Simulation summary

r2SCAN+rVV10 predicts that a PtSe$_2$ monolayer on a polar CuBiP$_2$S$_6$ monolayer (√3×√3-on-1×1 heterostructure, rotation angle θ = 30°, misfit strain in the polar layer, which is polarized away from the PtSe$_2$ on its Cu-free side) (remark: not checked against measurements) has a valence band maximum of PtSe$_2$ relative to that of the polar layer of 0.548 eV, an E$_{VBM}$(PtSe$_2$) − E$_{vac}$(below the polar layer) of -5.617 eV, a conduction band discontinuity, E$_c$(PtSe$_2$) − E$_c$(polar layer) of -0.102 eV and a PtSe$_2$ CB edge vs. vacuum below the polar layer of -4.053 eV. rev-vdW-DF2 with spin-orbit coupling predicts that monolayer PtSe2 on a polar monolayer of α-In2Se3-type Al2Se3 (1×1 on 1×1 cells, the polar layer strained to fit, the polar layer's dipole away from PtSe2, which lies on its sixfold side) (remark: not checked against measurements) has a valence band maximum of PtSe$_2$ relative to that of the polar layer of 0.961 eV, an E$_{VBM}$(PtSe$_2$) − E$_{vac}$(below the polar layer) of -3.747 eV, a conduction band discontinuity, E$_c$(PtSe$_2$) − E$_c$(polar layer) of 0.584 eV and a PtSe$_2$ CB edge vs. vacuum below the polar layer of -2.586 eV.